- LaYGa2O6 [P4/mmm]: HSE06@PBE computed E_g^dir 4.893 eV
- Mg6N2PSb [P4/mmm], -3.6% uniaxial strain along [110], other dimensions held: PBEsol computed energy gap 1.02 eV
- Au-Cu-Sn compound AuCuSn2 [No. 156], -1% uniaxial strain along [0001]: r2SCAN+D3(BJ) DOS within ~0.4 eV of E_F 0.314 states/eV per atom
- δ-MoN [P63mc], +1% biaxial strain in the (0001) plane: LDA lattice parameter along the a axis 5.717 angstrom, c lattice constant 5.563 angstrom, ρ 9.277 g/cm^3, mean distance to the closest neighbouring atom 2.128 angstrom, smallest first-neighbour distance of molybdenum 2.115 angstrom, maximum first-shell bond length around molybdenum 2.199 angstrom [measured: unstrained MoN (hexagonal, N superlattice, P63mc): a = 5.725, c = 5.608 Å; unstrained MoN (phase not stated): density 9180 kg/m³, or 9.18 g/cm³]
- MnFe [P4/mmm]: MEAM (force field) average volume per atom 12.1 Å³/atom
- calcium lanthanum gallium oxide (CaLaGaO4) [No. 107]: PBE ρ 5.682 g/cm^3, mean distance to the closest neighbouring atom 2.089 angstrom, lattice parameter along the a axis 3.837 angstrom, c lattice constant 12.41 angstrom, average nearest-neighbor distance at the 6-coordinate Ga site 1.996 angstrom
- chromium platinum tin antimonide (Cr2Pt2SnSb) [No. 160]: PET-OMat-S (machine-learned potential) (remark: not the ground state) E_form -0.15 eV/atom
- ordered Hf0.5Zr0.25Ti0.25O2 [No. 25]: PBE average volume per atom 13.6 Å³/atom
- MoGeSi [No. 107], +1.5% uniaxial strain along [110]: LDA (remark: doubtful) DOS within ~0.2 eV of E_F 0.146 states/eV per atom
- SnSi2O6 [C2], -2.4% biaxial strain in the (010) plane: HSEsol computed E_g^dir 5.273 eV
- FeSbO4 [No. 22]: PBEsol largest single-site spin moment (m_max) 3.701 μB
- RbCa4AsO3 [No. 187], on the lattice of KCa4AsO3: PBE0@PBE computed E_g^dir 3.127 eV
- ScGe2SbTe5 [No. 156]: PET-MAD-S 1.6 (machine-learned potential) (remark: doubtful: it includes the strain energy of another functional's geometry) E_form -0.44 eV/atom
- ordered Mg0.75Zn0.25O [No. 47], +3.38% shear strain between [001] and [100]: MACE-MPA-0 (machine-learned potential) E_strain 2.378 meV/atom, shear stress τ 2.311 GPa
- manganese bismuth selenide (MnBi2Se4), isolated sheet: PBE+U magnetic moment 0.71 Bohr magnetons per atom
- Hf4CN3 [No. 221], +1% biaxial strain in the (001) plane: r2SCAN+rVV10 DOS within ~0.2 eV of E_F 0.262 states/eV per atom